First-principles data

At the LDA level, MgSc2InN (P4/mmm) shows a theoretical band gap of 0.00 eV.